Calculated properties

Calculations on the (100) V5Cr surface (space group Cmmm, orthorhombic) (6.2 Å thick film) with LDA yield a work function of 5.05 eV.
Calculations on Ga substituting for Cd in Ag2CdSiSe3Te (space group Cm) (1 in 4) with r2SCAN+SOC (remark: doubtful: it includes the strain energy of another functional's geometry) yield a substitution energy of 1.00 eV.